## ordered Hf0.5Zr0.5O2 in Pc, #7, pair made of Y substituting for Hf and La substituting for Hf, ordered alloy structure
DFT-HSE06 results
(0/−2) thermodynamic transition level above the valence band edge: 1.16 eV
(0/−2) thermodynamic transition level below the conduction band edge: 4.42 eV